Computed values

Within HSE06, the (001) surface of GeSi4 (space group I41/amd) (6.8 Å film, hydrogen-capped) is found to have a calculated electronic band gap of 2.35 eV. Experimentally, Si0.8Ge0.2 (alloy, amorphous) has an optical gap of 1.62 eV (film, hydrogenated (a-Si1-xGex:H), glow discharge).
A nanosheet of rhombohedral Nb2CSe2 (space group #166) (2 ML) was studied in rVV10 (remark: doubtful: the differences between the cells may be largely numerical noise or rounding), where its WF equals 5.18 eV.
tetragonal Ni6GeTe2 (space group #107) was studied in PBEsol, where its B0 equals 135 GPa.
Within r2SCAN, the (11-20) facet of trigonal TlPbCsCl6 (space group #149) (film thickness 3.6 Å) is found to have an electron affinity of 4.28 eV.
rhombohedral ordered PbS0.5Te0.5 (space group #160) was studied in r2SCAN, where its a-axis length equals 4.312 Å and its unit cell dimension c equals 23.93 Å.
Within r2SCAN, a strontium dopant on a barium site (Sr(Ba)) in orthorhombic AlInPd2Ba (space group #67) (sublattice concentration 1/6) is found to have an a-axis length of 6.519 Å, a cell parameter along the b axis of 6.540 Å, a unit cell dimension c of 10.61 Å, a mean dopant–neighbour distance over the 17 closest atoms of 3.491 Å and a relative change in volume per atom of -0.977 %.
Within HSE06+D3(BJ), a neutral As vacancy in Sb3AsTe3 (space group C2/m) (42-atom cell) is found to have an electronic density of states near the Fermi level (within about 0.4 eV) of 0.197 states/eV per atom.
Within HSE06+D3(BJ), trigonal P (elemental phosphorus) (space group #164) is found to have an electronic density of states near the Fermi level (within about 0.2 eV) of 0.118 states/eV per atom.
Within PBEsol, hexagonal titanium diboride is found to have an electronic density of states near the Fermi level (within about 0.4 eV) of 0.139 states/eV per atom.
O1-nickel(IV) oxide was studied in rev-vdW-DF2, where its photon energy at which the absorption coefficient reaches 10 μm⁻¹ equals 1.285 eV, its R(589 nm) equals 54.41 %, its optical constant n at 589 nm equals 4.383, its optical extinction coefficient at a wavelength of 589 nm equals 3.078, its optical constant n at 193 nm equals 0.921 and its optical extinction coefficient at a wavelength of 193 nm equals 1.278.
Within PBEsol, a gold dopant on a nickel site (Au(Ni)) (next to 8 Ni and 4 Pt) in orthorhombic Ni12Pt3Fe (space group #69) (sublattice concentration 1/24) is found to have an electronic density of states near the Fermi level (within about 0.4 eV) of 1.321 states/eV per atom, an electron spin polarization in an energy window around EF of -49.86 %, a total spin magnetic moment of the cell of 22.44 μ_B and a maximum spin magnetic moment on a single atom of 2.947 μ_B.
The (001) facet of orthorhombic MgB4 (magnesium tetraboride) (space group #62) (film thickness 3.7 Å) was studied in optB86b-vdW (remark: doubtful: it includes the strain energy of another functional's geometry), where its surface formation energy equals 2.40 J/m2.
Within r2SCAN, orthorhombic Ru2NiSi2 (space group #51) is found to have an electronic density of states near the Fermi level (within about 0.4 eV) of 0.756 states/eV per atom.
Within HSE06+D3(BJ), a neutral sulfur interstitial (S(i)) in trigonal Sn3TiS6Se2 (space group #164) (36-atom simulation cell, with respect to the elemental phases) (remark: doubtful: it includes the strain energy of another functional's geometry) is found to have a defect formation enthalpy ΔHf of 1.17 eV.
Within PBEsol, monoclinic ZrCaAsPO8 (space group #8) is found to have a polycrystalline transverse sound velocity of 3.136 km s⁻¹ and a ΘD (elastic) of 433.4 K.
The (010) facet of monoclinic In2F3 (space group #12) (film thickness 4.3 Å) was studied in EV93, where its calculated lowest direct bandgap equals 2.267 eV.